Computed values

PBEsol predicts that Sr$_{2}$PAt (space group R$\bar{3}$m, rhombohedral) has a ⟨ε$_{∞}$⟩ of 6.314, a static refractive index n(0) averaged over directions of 2.513 and a n$_{e}$ − n$_{o}$ of -0.058.

r2SCAN gives PtBr$_{2}$ (space group P2$_{1}$/c, monoclinic) a ⟨ε$_{∞}$⟩ of 5.872 and a static refractive index n(0) averaged over directions of 2.423.

PBEsol predicts that KNaTeBr$_{6}$ (space group P312, trigonal) (ε_[11$\bar{2}$0] = -0.5%, uniaxial) has a ⟨ε$_{∞}$⟩ of 3.541 and a static refractive index n(0) averaged over directions of 1.882.

r²SCAN+D4 gives Sr$_{2}$AuO$_{2}$I (space group R$\bar{3}$m, rhombohedral) a ⟨ε$_{∞}$⟩ of 3.909, a static refractive index n(0) averaged over directions of 1.977 and a n$_{e}$ − n$_{o}$ of 0.030.